When the gas-phase reaction Nb(NtBu)(NMe2)3 → Nb(NtBu)(NMe2)2 + NMe2 is calculated with PBE0-D3(BJ) (remark: not checked against measurements), the bond dissociation enthalpy (BDE) at 298 K is 338.8 kJ/mol and the reaction entropy change at 298 K, 1 bar is 213 J/(mol K).

We ran ωB97M-V//PBE0-D3(BJ) on the gas-phase reaction TaCl(OH)4 → TaCl(OH)3 + OH (remark: not checked against measurements) and found that its bond dissociation enthalpy (BDE) at 298 K is 461.5 kJ/mol, its reaction Gibbs energy, Δ<sub>r</sub>G, at T = 298 K and p = 1 bar is 406 kJ/mol, its reaction Gibbs energy, Δ<sub>r</sub>G, at T = 500 K and p = 1 bar is 369 kJ/mol and its reaction Gibbs energy, Δ<sub>r</sub>G, at T = 700 K and p = 1 bar is 332 kJ/mol.

We ran ωB97M(2)//PBE0-D3(BJ) on the gas-phase reaction TeMe(NH2) → TeMe + NH2 (remark: not checked against measurements; spin-orbit coupling is treated only roughly) and found that its bond dissociation enthalpy (BDE) at 298 K is 223.8 kJ/mol.

We ran ωB97M(2)//PBE0-D3(BJ) on the gas-phase reaction Fe(dmbd)(CO)3 → Fe(CO)3 + dmbd (dmbd: 2,3-dimethylbutadiene) (remark: not checked against measurements; far from the other functionals) and found that its bond dissociation enthalpy (BDE) at 298 K is 416.4 kJ/mol.

We ran CCSD(T)//PBE0-D3(BJ) on the gas-phase reaction MgMeCl → MgCl + Me (remark: not checked against measurements) and found that its bond dissociation enthalpy (BDE) at 298 K is 267.6 kJ/mol.

When the gas-phase reaction Al(SMe)3 → Al(SMe)2 + SMe is calculated with ωB97M-V//PBE0-D3(BJ) in PySCF (remark: not checked against measurements), the bond dissociation enthalpy (BDE) at 298 K is 374.0 kJ/mol.

When the gas-phase reaction ZrF4(PMe3) → ZrF4 + PMe3 is calculated with ωB97M-V//PBE0-D3(BJ) (remark: not checked against measurements), the bond dissociation enthalpy (BDE) at 298 K is 78.0 kJ/mol, the reaction Gibbs energy, Δ<sub>r</sub>G, at T = 298 K and p = 1 bar is 36 kJ/mol, the reaction Gibbs energy, Δ<sub>r</sub>G, at T = 500 K and p = 1 bar is 4 kJ/mol and the reaction Gibbs energy, Δ<sub>r</sub>G, at T = 700 K and p = 1 bar is -28 kJ/mol.

We ran r2SCAN-D4//PBE0-D3(BJ) on the gas-phase reaction VI2 → VI + I and found that its bond dissociation enthalpy (BDE) at 298 K is 316.7 kJ/mol.